DFT results

According to r²SCAN molecular dynamics, one impact of a neutral 25 eV O atom on bare monoclinic HfO2(-111) (incident along the normal, on a line that passes 0.80 Å from O 1.2 Å below the top and 1.59 Å from Hf 1.2 Å below the top, slab at 0 K) (remark: one trajectory, not a mean) has a kinetic energy of the atoms that stay (at the run's end, after 258 fs) of 10.01 eV, a gain in potential energy (at the run's end, after 258 fs) of 9.70 eV and an energy carried off by the damping that stands for the surrounding solid (at the run's end, after 258 fs) of 5.48 eV.